[hybrid DFT (HSE06)] gallium vacancy near the interface of HfO2 with the (0001) surface of GaN, 3.5 Å into GaN from interface 1, Ga-polarity (0001) face of GaN touching HfO2, 4 bonds to N (remark: one site in one model; a metastable level; this method missed its lab check): vertical charge transition level above the GaN VBM (charge -1 → -2) = 2.17 eV, lattice relaxation energy following the vertical -1 → -2 transition = 0.65 eV, vertical charge transition level above the GaN VBM (charge -2 → -1) = 0.95 eV, lattice relaxation energy following the vertical -2 → -1 transition = 0.57 eV, configuration-coordinate difference ΔQ between the -1 and -2 charge states = 2.1 amu^½ Å